Computed values

Within DFT-r2SCAN, Sc2AsSe (space group P63/mmc, No. 194) is found to have a mass per unit volume of 4.91 g/cm3, an energy relative to competing phases of -12 meV per atom, a cohesive energy E_c of 5.13 eV atom⁻¹ and a total DOS at the Fermi energy of 0.53 per eV per atom.

Within r²SCAN+rVV10, CuAlTeS (space group I212121, No. 24) is found to have a mass per unit volume of 4.65 g/cm3, an energy relative to competing phases of 70 meV per atom and a cohesive energy E_c of 3.98 eV atom⁻¹.

Within r²SCAN+rVV10, K2CdSnO4 (space group P2/c) is found to have a mass per unit volume of 5.38 g/cm3, an energy relative to competing phases of -39 meV per atom and a cohesive energy E_c of 4.01 eV atom⁻¹.

Within DFT-r2SCAN, Ag24Mg7VF48 (space group P-1, No. 2) is found to have a mass per unit volume of 5.82 g/cm3, an energy relative to competing phases of 34 meV per atom, a cohesive energy E_c of 3.60 eV atom⁻¹ and a total DOS at the Fermi energy of 0.31 per eV per atom.

Within DFT-r2SCAN, ZrSn(BO3)2 (space group R-3) is found to have a mass per unit volume of 4.47 g/cm3, an energy relative to competing phases of 71 meV per atom and a cohesive energy E_c of 6.43 eV atom⁻¹.

Within r²SCAN+rVV10, KTeF5 (space group Pbcm) is found to have a mass per unit volume of 3.78 g/cm3, an energy relative to competing phases of -36 meV per atom and a cohesive energy E_c of 3.73 eV atom⁻¹. In the lab, it shows a density of 3.547 g/cm³ (single crystal, 298 K, X-ray density).

Within DFT-r2SCAN, calcium titanium oxide (space group R-3, No. 148) is found to have a mass per unit volume of 3.74 g/cm3, an energy relative to competing phases of 48 meV per atom and a cohesive energy E_c of 6.45 eV atom⁻¹. As measured, CaTiO3 (orthorhombic phase II, Pnma) has a density of 4.1 g/cm³ (298 K).

La4Zn3Bi8 (space group I-42m, No. 121) was studied in r²SCAN+rVV10, where its mass per unit volume equals 9.23 g/cm3, its energy relative to competing phases equals 21 meV per atom, its cohesive energy E_c equals 3.53 eV atom⁻¹ and its total DOS at the Fermi energy equals 0.26 per eV per atom.

Within DFT-r2SCAN, Y2AsSe (space group P4/mmm, No. 123) is found to have a mass per unit volume of 5.69 g/cm3, an energy relative to competing phases of 10 meV per atom, a cohesive energy E_c of 5.38 eV atom⁻¹ and a total DOS at the Fermi energy of 0.31 per eV per atom.

Within r²SCAN+U, Ba16Co15MnO48 (space group P-1, No. 2) is found to have a mass per unit volume of 6.06 g/cm3 and an energy relative to competing phases of -1 meV per atom.

Hf2Pd2Au (space group Cmcm, No. 63) was studied in DFT-r2SCAN, where its mass per unit volume equals 14.30 g/cm3, its energy relative to competing phases equals 33 meV per atom, its cohesive energy E_c equals 5.62 eV atom⁻¹ and its total DOS at the Fermi energy equals 0.51 per eV per atom.

Within r²SCAN+U, RbAlW2O8 (space group P-3m1) is found to have a mass per unit volume of 5.01 g/cm3 and an energy relative to competing phases of 22 meV per atom.

Within r²SCAN+rVV10, CdAlBiTe (space group R3m) is found to have a mass per unit volume of 5.98 g/cm3, an energy relative to competing phases of 13 meV per atom and a cohesive energy E_c of 2.77 eV atom⁻¹.

Within r²SCAN+rVV10, ordered ZnSe0.8S0.2 (space group I-4, No. 82) is found to have a mass per unit volume of 5.14 g/cm3, an energy relative to competing phases of 3 meV per atom and a cohesive energy E_c of 3.07 eV atom⁻¹.

Within DFT-r2SCAN, BaPd2Sn (space group Pnma, No. 62) is found to have a mass per unit volume of 7.99 g/cm3, an energy relative to competing phases of 26 meV per atom, a cohesive energy E_c of 4.09 eV atom⁻¹ and a total DOS at the Fermi energy of 0.47 per eV per atom.

SrMg6Si2 (space group P4/mmm, No. 123) was studied in DFT-r2SCAN, where its mass per unit volume equals 2.36 g/cm3, its energy relative to competing phases equals 35 meV per atom, its cohesive energy E_c equals 2.57 eV atom⁻¹ and its total DOS at the Fermi energy equals 0.31 per eV per atom.

Within DFT-r2SCAN, Ta2Co21B6 (space group Fm-3m, No. 225) is found to have a mass per unit volume of 9.69 g/cm3, an energy relative to competing phases of 10 meV per atom, a cohesive energy E_c of 5.46 eV atom⁻¹ and a total DOS at the Fermi energy of 0.72 per eV per atom.

Within r²SCAN+rVV10, Sc2SiP (space group Cmcm, No. 63) is found to have a mass per unit volume of 3.35 g/cm3, an energy relative to competing phases of 16 meV per atom, a cohesive energy E_c of 5.48 eV atom⁻¹ and a total DOS at the Fermi energy of 0.30 per eV per atom.

Ni2FeSbO6 (space group R3, No. 146) was studied in r²SCAN+U, where its mass per unit volume equals 6.16 g/cm3 and its energy relative to competing phases equals 32 meV per atom.

Within DFT-r2SCAN, HfTi3CN3 (space group Pm-3m) is found to have a mass per unit volume of 7.62 g/cm3, an energy relative to competing phases of 39 meV per atom, a cohesive energy E_c of 7.01 eV atom⁻¹ and a total DOS at the Fermi energy of 0.36 per eV per atom.

Na2Nd2PtO6 (space group C2, No. 5) was studied in DFT-r2SCAN, where its mass per unit volume equals 7.28 g/cm3 and its energy relative to competing phases equals 12 meV per atom.

Within DFT-r2SCAN, FeZn7 (space group Pm-3) is found to have a mass per unit volume of 7.44 g/cm3, an energy relative to competing phases of 162 meV per atom, a cohesive energy E_c of 1.72 eV atom⁻¹ and a total DOS at the Fermi energy of 0.42 per eV per atom. Experimentally, FeZn7 (δ1, P63/mmc) has a density of 7.25 g/cm³.

UNiSi (space group Pnma, No. 62) was studied in DFT-r2SCAN, where its mass per unit volume equals 11.44 g/cm3, its energy relative to competing phases equals 52 meV per atom and its total DOS at the Fermi energy equals 0.76 per eV per atom.

AgCuZnSnSe4 (space group I-4, No. 82) was studied in r²SCAN+rVV10, where its mass per unit volume equals 5.72 g/cm3, its energy relative to competing phases equals 16 meV per atom and its cohesive energy E_c equals 3.32 eV atom⁻¹.